Formula  Space group  Functional  Calculated Eg^SOC [eV]
SrCa2AuN  P4/mmm  r2SCAN  0.00